DFT results

When SrCuSi in P-6m2, #187 is calculated with PBEsol with the coupling to phonons, the electronic specific heat coefficient γ is 5.25 mJ/(mol K²). We ran PBEsol with the coupling to phonons on ZrTa2Mo in Fm-3m and found that its electronic specific heat coefficient γ is 29.63 mJ/(mol K²). When YPt3Ge in P4mm is calculated with PBEsol with the coupling to phonons, the electronic specific heat coefficient γ is 6.45 mJ/(mol K²). When PdPt3 in P63/mmc, #194 is calculated with PBEsol with the coupling to phonons, the electronic specific heat coefficient γ is 28.58 mJ/(mol K²). When CaRuSi in P4/nmm is calculated with PBEsol with the coupling to phonons, the electronic specific heat coefficient γ is 3.14 mJ/(mol K²). When CaCuH3 in Pm-3m, #221 is calculated with PBEsol with the coupling to phonons, the electronic specific heat coefficient γ is 0.57 mJ/(mol K²). When Li2In in Cmcm is calculated with PBEsol with the coupling to phonons, the electronic specific heat coefficient γ is 2.69 mJ/(mol K²). When calcium monocarbide (CaC) in C2/m, #12 is calculated with PBEsol with the coupling to phonons, the electronic specific heat coefficient γ is 3.40 mJ/(mol K²). We ran PBEsol with the coupling to phonons on Y4AsS3 in I4/mmm, #139 and found that its electronic specific heat coefficient γ is 10.78 mJ/(mol K²). When InSn3Te4 in Pm-3m, #221 is calculated with PBEsol with the coupling to phonons, the electronic specific heat coefficient γ is 8.86 mJ/(mol K²). We ran PBEsol with the coupling to phonons on IrBe2 in I4/mmm, #139 and found that its electronic specific heat coefficient γ is 1.94 mJ/(mol K²). When Ti2TaN in R-3m is calculated with PBEsol with the coupling to phonons, the electronic specific heat coefficient γ is 10.74 mJ/(mol K²). When Pd2AuH2 in I4/mmm is calculated with PBEsol with the coupling to phonons, the electronic specific heat coefficient γ is 4.52 mJ/(mol K²). We ran PBEsol with the coupling to phonons on L12 MgAg3 in Pm-3m, #221 and found that its electronic specific heat coefficient γ is 3.21 mJ/(mol K²). When NaLi2P2 in I4/mmm, #139 is calculated with PBEsol with the coupling to phonons, the electronic specific heat coefficient γ is 4.11 mJ/(mol K²). We ran PBEsol with the coupling to phonons on PtIn2 in Fm-3m, #225 and found that its electronic specific heat coefficient γ is 3.57 mJ/(mol K²).